Computed values

| crystal | symmetry | case | theory | remark | DOS at the Fermi level [states/eV per atom] |
|---|---|---|---|---|---|
| hexagonal Mn<sub>3</sub>Pt(10-10) surface | P6<sub>3</sub>/mmc, #194 | 8.9 Å thin film | GGA-PBE | doubtful | 0.848 |
| monoclinic TiSnS<sub>2</sub>Se<sub>2</sub> | P2/m, #10 | - | LDA (VWN) | - | 0.280 |
| rhombohedral SbGaSe<sub>2</sub>Te | R3m, #160 | two-dimensional structure, thickness of 3 layers | optB88-vdW | - | 0.145 |
| trigonal HfSeTe | P3m1, #156 | two-dimensional structure, thickness of 5 layers | GGA-PBE | - | 0.221 |